According to MACE-MPA-0 (machine-learned potential), TaSi₄C₅ [P3m1, #156] has a shear modulus (Hill average) of 102.2 GPa, a Young's modulus (Hill average) of 261.6 GPa, an elastic constant C11 of 360.9 GPa, an elastic constant C12 of 121.2 GPa, an elastic constant C13 of 105.8 GPa and an elastic constant C33 of 391.3 GPa.
According to LDA, CaRbCO₃F [P6̄m2, #187] has a shear modulus (Hill average) of 30.12 GPa, a Young's modulus (Hill average) of 78.55 GPa, an elastic constant C11 of 116.2 GPa, an elastic constant C12 of 39.81 GPa and an elastic constant C13 of 40.29 GPa.
At the MACE-MPA-0 (machine-learned potential) level, AlYCd [P6₃/mmc, #194] shows a shear modulus (Hill average) of 44.45 GPa, a Young's modulus (Hill average) of 105.5 GPa, an elastic constant C11 of 136.0 GPa, an elastic constant C12 of 28.50 GPa, an elastic constant C13 of 29.61 GPa and an elastic constant C33 of 75.07 GPa.
According to PET-OMAD-S (machine-learned potential), Mg3BN3 [P4/mmm] has a shear modulus (Hill average) of 61.13 GPa, a Young's modulus (Hill average) of 156.9 GPa, an elastic constant C11 of 261.4 GPa, an elastic constant C12 of 32.75 GPa, an elastic constant C13 of 59.04 GPa and an elastic constant C33 of 265.2 GPa.
According to PET-OMAD-S (machine-learned potential), Cs₂Sb₂STe₂Se [P1, #1] has a shear modulus (Hill average) of 3.48 GPa, a Young's modulus (Hill average) of 9.33 GPa, a Poisson's ratio (Hill average) of 0.338, a longitudinal speed of sound in a polycrystal of 1.788 km/s, a transverse speed of sound in a polycrystal of 0.884 km/s and an elastic Debye temperature of 85.84 K.
According to SevenNet-l3i5 (machine-learned potential), Ca₂SrSb₂ [P3̄m1, #164] has a shear modulus (Hill average) of 11.40 GPa, a Young's modulus (Hill average) of 30.68 GPa, an elastic constant C11 of 52.34 GPa, an elastic constant C12 of 29.98 GPa, an elastic constant C13 of 28.58 GPa and an elastic constant C33 of 32.38 GPa.
According to PET-MAD-S 1.6 (machine-learned potential), Mg3Rh3Ge [R-3m] has a shear modulus (Hill average) of 63.17 GPa, a Young's modulus (Hill average) of 160.3 GPa, an elastic constant C11 of 211.5 GPa, an elastic constant C12 of 79.66 GPa, an elastic constant C13 of 71.92 GPa and an elastic constant C33 of 174.6 GPa.
According to MACE-MPA-0 (machine-learned potential), SnZrSi2O7 [C2] has a shear modulus (Hill average) of 56.08 GPa, a Young's modulus (Hill average) of 144.9 GPa, a Poisson's ratio (Hill average) of 0.292, a longitudinal speed of sound in a polycrystal of 6.671 km/s, a transverse speed of sound in a polycrystal of 3.614 km/s and an elastic Debye temperature of 506.8 K.
According to SevenNet-0 (machine-learned potential), GaRbCs₂F₆ [R3̄, #148] has a shear modulus (Hill average) of 13.57 GPa, a Young's modulus (Hill average) of 35.58 GPa, an elastic constant C11 of 48.17 GPa, an elastic constant C12 of 20.61 GPa, an elastic constant C13 of 25.12 GPa and an elastic constant C33 of 44.36 GPa.
According to MACE-MPA-0 (machine-learned potential), SmGaSe2 [Pm] has a shear modulus (Hill average) of 32.33 GPa, a Young's modulus (Hill average) of 82.55 GPa, a Poisson's ratio (Hill average) of 0.277, a longitudinal speed of sound in a polycrystal of 3.984 km/s, a transverse speed of sound in a polycrystal of 2.213 km/s and an elastic Debye temperature of 255.2 K.
According to PBEsol, Hg6BeS2Se5 [R3m] has a shear modulus (Hill average) of 14.91 GPa, a Young's modulus (Hill average) of 41.06 GPa, an elastic constant C11 of 73.31 GPa, an elastic constant C12 of 42.78 GPa, an elastic constant C13 of 42.87 GPa and an elastic constant C33 of 99.73 GPa.
According to MACE-MPA-0 (machine-learned potential), CuNiCa₂ [Amm2, #38] has a shear modulus (Hill average) of 22.33 GPa, a Young's modulus (Hill average) of 56.08 GPa, a Poisson's ratio (Hill average) of 0.256, a longitudinal speed of sound in a polycrystal of 4.321 km/s, a transverse speed of sound in a polycrystal of 2.476 km/s and an elastic Debye temperature of 287.7 K.